First-principles data

- MnNi5Rh4 [#12]: r²SCAN net magnetization 1.07 μ_B/atom
- Mg2CoIrGe2 [#72]: r²SCAN net magnetization 0.00 μ_B/atom
- Tl2UNpS6 [#14]: r²SCAN+rVV10 net magnetization 0.30 μ_B/atom
- MnZrSe4 [#12]: r²SCAN+rVV10 net magnetization 0.51 μ_B/atom
- Ca3Ni8Pd [#166]: r²SCAN net magnetization 0.27 μ_B/atom
- FeCo3 [#225]: r²SCAN net magnetization 2.14 μ_B/atom
- ScFe2C2 [#70]: r²SCAN net magnetization 0.10 μ_B/atom
- Mn2SnO4 [#74]: r²SCAN+U net magnetization 0.00 μ_B/atom [experiment: Mn2SnO4 (spinel, Fd-3m): saturation moment per atom = 0.0543 μB (magnetisation)]
- Fr2AmF8 [#139]: r²SCAN net magnetization 0.27 μ_B/atom
- Sc5Sn2Bi2 [#64]: r²SCAN net magnetization 0.12 μ_B/atom
- Ba2Cu2FeF12 [#2]: r²SCAN+U net magnetization 0.00 μ_B/atom
- Mn4Co8Al3Ge [R-3m]: r²SCAN net magnetization 1.08 μ_B/atom
- Ca3LaMn4O12 [#6]: r²SCAN+U net magnetization 0.65 μ_B/atom
- CrCoSi [Pnma]: r²SCAN net magnetization 0.00 μ_B/atom
- Cs3Ce2ThS6 [C2/m]: r²SCAN+rVV10 net magnetization 0.00 μ_B/atom
- CaFeGa4 [#51]: r²SCAN net magnetization 0.00 μ_B/atom